Simulation summary

DyNiIn (P-62m) was studied in r2SCAN meta-GGA, where its ε_2^inter(0.5 eV) equals 37, its ε_2^inter(0.75 eV) equals 32, its ε_2^inter(1 eV) equals 33, its ε_2^inter(1.25 eV) equals 21, its ε_2^inter(1.5 eV) equals 19 and its ε_2^inter(2 eV) equals 19.